{"compound": "monoclinic zirconium(IV) oxide", "space_group": "P2₁/c, no. 14", "system": "N–Mg defect pair (NO–MgZr), in its lowest form at each charge", "method": "DD-r²SCAN", "remark": "the supercell may bias an open shell's anisotropy; not checked against measurements", "lowest eigenvalue of the elastic dipole tensor in charge state +2, with the Fermi level at the VBM (positive for lattice expansion) [eV]": 1.4, "intermediate principal value of the force dipole tensor (elastic dipole, positive for dilation of the crystal) in the +2 charge state, EF at the valence band top [eV]": 7.2, "most positive principal value of the elastic dipole tensor for charge state +2, Fermi level pinned at the VBM (positive for an expansive defect) [eV]": 9.5}
{"compound": "m-phase HfO₂ (P21/c) containing calcium at 3.12% and niobium at 6.25% of all cations", "system": "stress-free, one quasi-random Hf29Nb2CaO64 cell", "method": "HSE06 on r²SCAN+rVV10 geometries", "remark": "not checked against measurements", "total energy difference with respect to the polar Pca2_1 polymorph [meV per formula unit]": -65.2}
{"compound": "OH-terminated α-cristobalite SiO₂(101) bearing 4.9 single Si–OH groups per square nanometer", "system": "C atom (in a molecule with no bond to the surface; bonded to 3 H and C; one of 3 alike) of intact adsorbed B(OEt)3, coverage 0.61 per nm²", "method": "r²SCAN ΔSCF on r²SCAN+rVV10 geometries", "remark": "not checked against measurements", "core-level C 1s binding-energy shift (relative to C bonded to 3 H and C in gaseous B(OEt)3) [eV]": 0.21, "initial-state part of the C 1s shift (relative to C bonded to 3 H and C in gaseous B(OEt)3) [eV]": 0.87, "final-state (screening) part of the C 1s shift (relative to C bonded to 3 H and C in gaseous B(OEt)3) [eV]": -0.66}
{"compound": "a Ge dangling bond (backed by two Si and one Ge) with B in place of the Ge near the interface of SiO2 on relaxed Si0.25Ge0.75(001)", "system": "1.4 Å into the Si0.25Ge0.75 from interface 1", "method": "TASK", "remark": "one site in one model; shallow levels aren't counted", "energetically favoured charge state with EF at the top of the Si₀.₂₅Ge₀.₇₅ valence band [e]": 0.00, "thermodynamically stable charge state at EF = E_CBM in Si₀.₂₅Ge₀.₇₅ [e]": -1}
{"compound": "amorphous In-Ga-O with In:Ga = 2:1", "system": "O atom (bonded to 2 In and 1 Ga; 3.32 Å from the defect) at an O vacancy holding one H (charge -1; as H on metal; the missing O was bonded to 2 In and 1 Ga; nearest metals Ga at 1.9 Å, In at 2.2 Å, In at 2.3 Å, In at 3.0 Å and In at 3.6 Å)", "method": "LAK on r²SCAN geometries", "remark": "such values missed their lab check; a learned potential made the glass; it may ionize in a larger cell; metals trap two of the electrons, and in HSE06 such forms are almost never as stable as charge +1; includes a lasting rearrangement of the glass", "¹⁷O NMR quadrupolar coupling parameter C_Q [MHz]": 4.08}
{"compound": "the aqueous cleavage of the Si-O bond of Si(OH)3-OGe(OH)3 (a cluster model of SiGe's oxide) by F⁻ with NH4⁺", "system": "3 further explicit waters, etchant at 1 mol/L, its parts already together, associative path", "method": "ωB97M-V/SMD//B3LYP-D4", "remark": "this method missed its lab check", "Gibbs free energy barrier at 25 °C (largest rise from the reactants or any preceding minimum) [kJ mol⁻¹]": 41.6, "decadic logarithm of the Eyring–Polanyi rate per bond in s⁻¹ at 25 °C with the pre-formed etchant complex at 1 mol dm⁻³": 5.5}
{"compound": "VN", "space_group": "P-6m2", "system": "Cd migration by the vacancy mechanism, on V's site, paired with a vacancy of V", "method": "r²SCAN", "remark": "not checked against measurements; a structure wasn't relaxed in its final electronic state; activation energies built on it missed their lab check", "migration energy in the (001) plane [eV]": 2.54, "upper limit on the migration energy for diffusion in all three dimensions [eV]": 2.96, "energy of the highest solute–vacancy exchange transition state above the lowest-energy solute–vacancy pair [eV]": 1.24}
{"compound": "surface reaction Mo(C₆H₆)₂* → Mo(cyclo[CCHCHCHCHCH])(C₆H₆)* + H* on Mo(321) precovered to 1.2 × 10¹⁴ C₆H₆ per cm²", "system": "1.67 nm² cell", "method": "RPBE//rev-vdW-DF2", "remark": "the clean surface was searched harder than the layer; DFT didn't follow the whole path", "change in transition-state energy from the clean surface, with both energies relative to the gas [eV]": 1.46}
{"compound": "CHCCHCO on Al/Ru-terminated RuAl(110)", "method": "detailed balance with unit sticking on rev-vdW-DF2", "remark": "this method missed its lab check on binding energies", "log10 of the desorption rate constant in s⁻¹ at 200 °C": -25.6, "log10 of the desorption rate constant in s⁻¹ at 300 °C": -17.7, "log10 of the desorption rate constant in s⁻¹ at 400 °C": -12.1}
{"compound": "amorphous Ga-Zn-O with Ga:Zn = 2:1", "system": "O atom (bonded to 1 Ga and 3 Zn; 3.06 Å from the defect) at interstitial H (charge -1; as H on metal; nearest metals Zn at 1.7 Å, Ga at 1.7 Å, Ga at 2.8 Å, Ga at 3.0 Å and Ga at 3.4 Å)", "method": "r²SCAN", "remark": "such values missed their lab check; a learned potential made the glass; usually not the lowest form at this charge", "¹⁷O NMR quadrupolar coupling parameter C_Q [MHz]": 2.00, "EFG asymmetry parameter η": 0.58}
{"compound": "the gas-phase protolysis In(CH3)3 + PH3 → In(CH3)2(PH2) + CH4", "method": "CCSD(T)//ωB97X-D3(BJ)", "remark": "the same calculation in ωB97M-V missed its lab check on activation energies; its basis overbinds saddles with such heavy atoms, so the barrier is probably too low", "activation enthalpy at 298 K relative to the separated reactants on the singlet surface [kJ mol⁻¹]": 107.6}
{"compound": "bare Ge(100), with buckled dimers (p(2×2))", "system": "C atom (in C8H13Pt; bonded to 3 C and Pt) of reacted Pt(MeCp)Me3 (split into C8H13Pt (on Ge) and CH3 (on Ge)), coverage 0.78 per nm²", "method": "r²SCAN ΔSCF on r²SCAN+rVV10 geometries", "remark": "its lab check passed, but had no case like this; other products may be lower", "C 1s BE (vs. E_vac of the adsorbate-free surface, one-point calibration to experiment) [eV]": 289.82}
{"compound": "alpha-Al2O3", "space_group": "R-3c", "system": "Ge on Al's site next to interstitial O, charge 0, spin 1/2, about C1 symmetry, nucleus: O with 1 O at 1.85 Å and 3 Al at 1.85 to 2.01 Å, part of the defect and with the most spin", "method": "r²SCAN on HSE06 geometries", "remark": "this charge is never the stable one", "eQV_zz/h at the ¹⁷O nucleus [MHz]": -6.36, "Voronoi atomic spin population ρ [electrons]": 0.502}
{"compound": "unpassivated silicon (100) in the p(2×2) tilted-dimer structure", "system": "N atom (bonded to 2 C and Hf; one of 2 alike) of intact adsorbed Hf(NEtMe)4, coverage 0.42 per nm²", "method": "PBEsol ΔSCF on r²SCAN+rVV10 geometries", "remark": "its lab check passed, but had no case like this", "N 1s BE (vs. E_vac of the adsorbate-free surface, one-point calibration to experiment) [eV]": 403.14}
{"compound": "bilayer of GaSe-type Ga2SSe (Se-Ga-Ga-S from the bottom) on ZrS2 sliding from AbC AbbA to AbC BccB stacking", "system": "sites lettered from the bottom, anions in capitals, strained to a common lattice", "method": "DFT-LDA", "remark": "not checked against measurements", "peak interlayer shear stress (out of AbC AbbA stacking) [MPa]": 479}
{"compound": "subsurface interstitial H under the Ru(10-11) surface", "system": "1.5 H atoms/nm², most stable site up to 2.15 Å deep", "method": "rev-vdW-DF2", "maximum displacement of the host atoms [Å]": 0.05, "lattice distortion energy of the host [eV]": 0.11}